{"compound": "TiMo2", "space_group": "Cmcm, orthorhombic", "method": "HSE06", "remark": "doubtful: it includes the strain energy of another functional's geometry", "formation energy [eV per atom]": -0.1}
{"compound": "Li2BiSbSe4", "space_group": "P2/m, monoclinic", "method": "rev-vdW-DF2", "formation energy [eV per atom]": -0.7}